PdBaO2 [#63] was studied in r²SCAN, where its effective mass of electrons equals 1.30 mₑ. FeBaP2O7 [#14] was studied in r2SCAN+U, where its average QTAIM atomic volume of Ba equals 23.7 Å3, its average QTAIM atomic volume of Fe equals 11.3 Å3, its average QTAIM atomic volume of P equals 2.8 Å3 and its average QTAIM atomic volume of O equals 15.7 Å3. Within r²SCAN, SnTi9O20 [#12] is found to have a mean net atomic charge of Ti from Bader analysis of 2.38 e, a mean net atomic charge of Sn from Bader analysis of 2.63 e and a mean net atomic charge of O from Bader analysis of -1.20 e. AmPtRa2O6 [#225] was studied in r²SCAN, where its formation energy equals -2.35 eV per atom. Within r²SCAN, Hf2Rh9Sn [P4/mmm] is found to have a Hf–Rh nearest-neighbor distance of 2.76 Å, a nearest-neighbour Rh–Rh distance of 2.76 Å and a Rh–Sn nearest-neighbor distance of 2.77 Å. Within r2SCAN+rVV10, Y8CTe3S3 [R-3m] is found to have a calculated E_g (with SOC) of 0.00 eV. CsCeZnTe3 [Cmcm] was studied in r2SCAN+rVV10, where its average volume per atom equals 37.6 Å3/atom. ZnMg2Y3 [#123] was studied in r²SCAN, where its number of electrons in occupied 4d states per Y atom equals 2.5, its yttrium 4d band centre (filled states only, Fermi level at zero) equals -1.26 eV, its number of electrons in occupied 3d states per Zn atom equals 9.9 and its zinc 3d band centre (filled states only, Fermi level at zero) equals -7.11 eV.